HSE06 predicts that the silicon–oxygen complex (Si_C–O_i) in 4H-silicon carbide (4H polytype, charge +1, spin 1/2, on the quasi-cubic site of C, about C1 symmetry, nucleus: Si with 1 O at 1.63 Å and 3 Si at 2.12 to 2.28 Å, part of the defect and with the most spin) (remark: this charge is never the stable one) has a Voronoi spin population of the atom of 0.338 electrons, a l = 0 projected spin population in the atom's PAW sphere of 0.010 electrons, a Np↑ − Np↓ in the atom's PAW sphere of 0.159 electrons and a d-orbital spin population in the atom's PAW sphere of 0.011 electrons.
r2SCAN on HSE06 geometries gives the tin–titanium complex (Sn_Hf–Ti_Hf) in monoclinic hafnia (charge +1, spin 1/2, about C1 symmetry, nucleus: Ti with 7 O at 1.89 to 2.24 Å, part of the defect, 2.06 Å from the atom with the most spin) a Voronoi spin population of the atom of -0.035 electrons.